compound  theory  remark  one-step enthalpy of activation, 298 K [kJ mol⁻¹]
gas-phase reaction Al(CH2CHCH2)I2 → AlI + CH2CHCH2I  RPBE//PBE0-D3(BJ)  the same calculation in ωB97M-V missed its lab check on main-group barriers; the saddle lies below the separated products; a bond opens before this saddle, over an unknown barrier  200.6